DFT results

formula & system & functional & remark & result \\
\hline
CN* decomposition to C* and N* over oxygen-covered Mo(110) (10.7 O adatoms per nm²) & slab cell with a surface area of 1.12 nm² & RPBE//rev-vdW-DF2 & the layer has a lower arrangement that the search missed; the barrier may be far too high, as the path may not begin at the reactant's lowest pose; the surface itself rearranges; the layer rearranges into a higher form than its reference, and a lower one may exist & activation barrier from the adsorbed reactant 1.74 eV; energy of the transition state less that on the clean surface, both relative to the gas 1.18 eV \\
the reaction Cu(CH3C(CH2)CH3)* → Cu* + CH3C(CH2)CH3* on Al-terminated θ-CuAl2(001) & - & r2SCAN+rVV10//rev-vdW-DF2 & the same calculation in rev-vdW-DF2 missed its lab check; the saddle has no imaginary mode on a rigid slab; the saddle is mainly another motion than the bond's breaking & activation barrier from the adsorbed reactant 1.01 eV \\
(CH$_3$)$_3$CN* → CH$_3$C(CH$_2$)(CH$_3$)N* + H* on the Si-terminated (10$\bar{1}$1) surface of hexagonal MoSi$_2$ & - & optB88-vdW//rev-vdW-DF2 & the same calculation in rev-vdW-DF2 missed its lab check; the surface itself rearranges & activation barrier from the adsorbed reactant 1.82 eV \\
SiCl$_2$I$_2$_ads → SiClI$_2$_ads + Cl_ads on silicon-terminated TiSi$_2$(111) with the C54 structure & - & rev-vdW-DF2 & this method missed its lab check & activation barrier from the adsorbed reactant 0.73 eV; energy of the transition state relative to the gas-phase reactant 0.12 eV \\
the reaction N(CH3)2* → CH3NCH2* + H* on Al/Ir-terminated IrAl(110) & - & RPBE//rev-vdW-DF2 & - & activation barrier from the adsorbed reactant 0.48 eV \\
breakdown of CH$_3$OH already adsorbed on ruthenium (10$\bar{1}$5) into CH$_3$* and OH* & - & rev-vdW-DF2 & this method missed its lab check; a lower path, on which other bonds change too, may exist & activation barrier from the adsorbed reactant 1.18 eV; energy of the transition state relative to the gas-phase reactant 0.16 eV \\
the reaction CH3N* → CH2N* + H* on Al/Co-terminated CoAl(110) & - & r2SCAN+rVV10//rev-vdW-DF2 & the same calculation in rev-vdW-DF2 missed its lab check; the slab's lower magnetic state isn't used & activation barrier from the adsorbed reactant 0.25 eV \\
decomposition CH$_3$N* → CH$_3$* + N* over Si-terminated IrSi(011), indexed with b < a < c & - & rev-vdW-DF2 & this method missed its lab check & activation barrier from the adsorbed reactant 2.08 eV \\
the reaction Rh(Me-amd)* → Rh* + Me-amd* on Rh(111) & Me-amd: N,N'-dimethylacetamidinate & optB88-vdW//rev-vdW-DF2 & the same calculation in rev-vdW-DF2 missed its lab check; the saddle has no imaginary mode on a rigid slab & activation barrier from the adsorbed reactant 0.10 eV \\
the reaction B2* → 2 B* on Al-terminated γ-TiAl(110) & - & RPBE//rev-vdW-DF2 & the saddle has no imaginary mode on a rigid slab; the barrier may be too low, as DFT didn't follow the whole path & activation barrier from the adsorbed reactant 1.61 eV \\
N$_2$(ads) → 2 N(ads) on mixed-terminated (Co/Si) CoSi$_2$(110) & - & RPBE//rev-vdW-DF2 & a much lower path may exist & activation barrier from the adsorbed reactant 2.30 eV; energy of the transition state relative to the gas-phase reactant 2.00 eV \\
reaction Ir(acac)* → Ir* + acac* on Ir(211) & acac: acetylacetonate & r2SCAN+rVV10//rev-vdW-DF2 & the same calculation in rev-vdW-DF2 missed its lab check; the saddle is mainly another motion than the bond's breaking & activation barrier from the adsorbed reactant 0.69 eV \\
the reaction Mo(NH)F4* → Mo(NH)F3* + F* on Mo/N-terminated β-Mo2N(001) & - & RPBE//rev-vdW-DF2 & - & activation barrier from the adsorbed reactant 0.56 eV \\
the reaction Al(CH2CHCH2)(C2H5)* → Al(C2H5)* + CH2CHCH2* on Al/Rh-terminated RhAl(110) & - & rev-vdW-DF2 & this method missed its lab check; a bond is so stretched that an adsorbate may be little more than its pieces & activation barrier from the adsorbed reactant 0.22 eV \\
cyclo[C(CH$_2$)CHCHCHCH]* to cyclo[C(CH)CHCHCHCH]* + H* over Ni-terminated δ-Ni$_2$Si(100) (axes b < a < c) & - & optB88-vdW//rev-vdW-DF2 & the same calculation in rev-vdW-DF2 missed its lab check & activation barrier from the adsorbed reactant 1.27 eV; energy of the transition state relative to the gas-phase reactant -1.31 eV \\
reaction Ti(N(CH3)2)2(NH)Cl* → Ti(N(CH3)2)2Cl* + NH* on N/Ti-terminated TiN(100) & - & r2SCAN+rVV10//rev-vdW-DF2 & the same calculation in rev-vdW-DF2 missed its lab check & activation barrier from the adsorbed reactant 2.85 eV \\